Simulation summary

Q: What does LAK ΔSCF on r2SCAN geometries give for a Zn atom (neighbours O at 1.96, 1.97 and 2.14 Å; H at 1.63 Å; nearest metal Zn at 2.90 Å; 1.63 Å from the defect) at interstitial H (charge -1; as H on metal; nearest metals Zn at 1.6 Å, Zn at 1.8 Å, In at 2.6 Å, In at 2.8 Å and Zn at 3.2 Å) in amorphous indium zinc oxide with an atomic In:Zn ratio of 1:1 (remark: not checked against measurements; a learned potential made the glass; usually not the lowest form at this charge; includes a lasting rearrangement of the glass; without the cell's charged background, about 0.2 eV higher per unit of positive charge)?
A: The Zn 2p chemical shift in binding energy, referenced to the average of all Zn sites in the defect-free film is 0.24 eV.

Q: What does r2SCAN molecular dynamics give for a recoiling N atom in AlN in P63mc (wurtzite structure, bonded to 4 Al, 192-atom cell at 0 K, kicked about 3° off [10-10], 59° from pointing at a bonded neighbour, on a line that passes 0.5 Å from the Al atom 3.6 Å ahead) (remark: not checked against measurements)?
A: The excess energy of the relaxed damaged cell over the undamaged cell following a recoil of 15.7 eV is 9.44 eV and the excess energy of the relaxed damaged cell over the undamaged cell following a recoil of 17.2 eV is 8.87 eV.

Q: What does PBEsol on HSE06 geometries give for substitutional Ge on the Si site adjacent to substitutional C on the O site in α-quartz SiO2 in P3221, #154 (charge 0, spin 1, about C1 symmetry, nucleus: Ge with 3 O at 1.73 to 1.74 Å and 1 C at 1.85 Å, part of the defect, 1.85 Å from the atom with the most spin)?
A: The ⁷³Ge NQCC (eQV_zz/h) is 36.4 MHz and the ∫(ρ↑ − ρ↓) dV over the atom's Voronoi cell is 0.040 electrons.

Task: estimate the HSE06 result for a near-interfacial C DB (three back bonds to Si) with added H in model 3 of a stack of SiO2 on {0001}-oriented 4H-SiC (0.9 Å into the 4H-SiC from its (000-1) carbon-face interface with SiO2 (interface 2)) (remark: one site in one model; a lower structure may be missing; this method missed its lab check).
Answer: reaction energy ΔE for passivation with H2 molecules as the atom reservoir (ΔE < 0 if exothermic, EF at midgap in 4H-SiC) -2.10 eV

Q: What does r2SCAN+rVV10 give for a polar Pca2_1 Hf0.5Zr0.5O2(001) slab between the (110) faces of two rhodium electrodes shorted together (8 cation planes thick, ordered alloy, fcc Rh strained to fit the film, abrupt single-domain model, polarization counted from cubic fluorite, polarized from bottom to top, with one O vacancy in the outermost layer at the top interface, one per 79 Å², neutral cell, planes counted from the interface that the polarization points away from) (remark: not checked against measurements)?
A: The N(EF) in cation plane 7 is 0.0059 per eV per cation and the N(EF) in cation plane 8 is 0.11 per eV per cation.

Task: estimate the r2SCAN with HSE06 band edges result for substitutional Co on the Zr site in monoclinic ZrO2 (remark: less sure for a partly filled d or f shell; the host's gap may be too narrow; this method missed its lab check).
Answer: E(−/0) - E_VBM 1.42 eV, E_CBM - E(−/0) 3.79 eV, E(2−/−) - E_VBM 2.41 eV and E_CBM - E(2−/−) 2.80 eV

Task: estimate the r²SCAN result for a near-interface Ge dangling bond with two Si and one Ge back-bonds at SiO2 on strain-relaxed Si0.75Ge0.25(001) (Si0.75Ge0.25 side of interface 1, d = 0.9 Å) (remark: one site in one model; shallow levels aren't counted).
Answer: equilibrium charge state with EF = E_VBM of Si0.75Ge0.25 0.00 e and stable defect charge state at EF = EC of Si0.75Ge0.25 -1 e

Q: What does r2SCAN-D4//ωB97X-D3(BJ) give for the gas-phase reaction HfCp2Cl2 + SiH3OH → Hf(OSiH3)Cp2Cl + HCl (second reactant: a molecular model of a lone silanol, in its smallest model; surface modeled: silica) (remark: not checked against measurements)?
A: The enthalpy change from reactants to products at 298 K is 11.1 kJ mol⁻¹.

Task: estimate the RPBE//rev-vdW-DF2 result for the reaction CH2CHCHCH2O* + O* → CH2CHCHCHO* + OH* on Ir(211).
Answer: Ea relative to separately adsorbed reactants 2.47 eV

Task: estimate the transition-state theory on HSE06-D3(BJ)//r2SCAN+rVV10 result for the reaction O-H* + ZrCp(NMe2)3 → O-Zr(C5H5)(NMe2)2* + HNMe2 (first ligand exchange) on hydroxylated α-Al2O3(0001), with 15.3 bridging OH per nm² (1.37 nm² cell) (remark: r2SCAN+rVV10 missed its lab check on barriers).
Answer: log10(k/s⁻¹) from the adsorbed state at 100 °C -1.8, log10(k/s⁻¹) from the adsorbed state at 200 °C 1.3, log10(k/s⁻¹) from the adsorbed state at 300 °C 3.3 and log10(k/s⁻¹) from the adsorbed state at 400 °C 4.8

Task: estimate the B2GP-PLYP-D3(BJ)//ωB97X-D3(BJ) result for gaseous Fe(dmbd) (name: (2,3-dimethylbutadiene)iron) (remark: not checked against measurements; a ground state's spin is unsure; the ion may have a lower form).
Answer: EA_ad 0.55 eV

Q: What does r2SCAN+rVV10 on rev-vdW-DF2 geometries give for an ordered monolayer of the thiol C4H10S (R-SH → RS* + ½ H2, R = butyl) on pristine (111) facet of Ag (molecules packed at 4.63 per nm², 1 to a cell) (remark: not checked against measurements; without the metal adatoms that real thiolates bind)?
A: The energy of reaction per attached molecule starting from the unfunctionalised substrate and the gas (negative if downhill) is -1.11 eV.